Calculated properties

bare Rh(111), surface Rh atom (bonded to 9 Rh, and to I of the adsorbate; 0.1 Å above the adsorbate-free surface's top heavy atom; one of 3 alike) beside intact adsorbed HI, coverage 1.01 per nm² / r²SCAN ΔSCF on r²SCAN+rVV10 geometries (remark: its lab check passed, but had no case like this; at best metastable, as a reacted form is lower) / core-level Rh 3d5/2 binding energy (from the Fermi level, calibrated to one measured line): 306.88 eV / core-level Rh 3d5/2 binding-energy shift (relative to the substrate's own line): -0.34 eV / initial-state part of the Rh 3d5/2 shift (relative to the substrate's own line): -0.45 eV / final-state (screening) part of the Rh 3d5/2 shift (relative to the substrate's own line): 0.11 eV